Task: estimate the ωB97M-V//ωB97X-D3(BJ) result for the gas-phase dissociation SiCl2(NMe2)⁻ → SiCl2 + NMe2⁻ (remark: not checked against measurements).
Answer: dissociation energy at 0 K 4.03 eV

Q: What does ωB97M-V//ωB97X-D3(BJ) give for the gas-phase dissociation SnMe3(NHtBu)⁺ → SnMe3 + NHtBu⁺ (rearranged) (remark: not checked against measurements)?
A: The dissociation energy at 0 K is 0.66 eV.

Q: What does ωB97M-V//ωB97X-D3(BJ) give for the gas-phase dissociation NiI⁻ → Ni + I⁻ (remark: not checked against measurements; the double hybrid and the other functionals disagree; a ground state's spin is unsure)?
A: The dissociation energy at 0 K is 1.38 eV.

Task: estimate the ωB97M-V//ωB97X-D3(BJ) result for the gas-phase dissociation CNMe⁻ (in loosely held pieces) → CH2NC⁻ + H (parent molecule: methyl isocyanide) (remark: not checked against measurements; the ion is at best metastable; a dipole-bound anion wouldn't show in this basis).
Answer: dissociation energy at 0 K 2.74 eV

Task: estimate the ωB97M-V//ωB97X-D3(BJ) result for the gas-phase dissociation GaMe(Me-amd)⁺ → Ga(Me-amd)⁺ + CH3 (Me-amd: N,N'-dimethylacetamidinato) (remark: not checked against measurements).
Answer: dissociation energy at 0 K 3.47 eV

Task: estimate the ωB97M-V//ωB97X-D3(BJ) result for the gas-phase dissociation Mo(allyl)2⁻ → Mo(allyl)⁻ + allyl (remark: not checked against measurements; a ground state's spin is unsure).
Answer: dissociation energy at 0 K 3.43 eV

Q: What does ωB97M-V//ωB97X-D3(BJ) give for the reaction SrI⁺(g) → Sr⁺(g) + I(g) (remark: not checked against measurements)?
A: The dissociation energy at 0 K is 2.93 eV.

Task: estimate the ωB97M-V//ωB97X-D3(BJ) result for the gas-phase dissociation AlMe(NHMe)⁺ → AlMe + NHMe⁺ (rearranged) (remark: not checked against measurements).
Answer: dissociation energy at 0 K 2.28 eV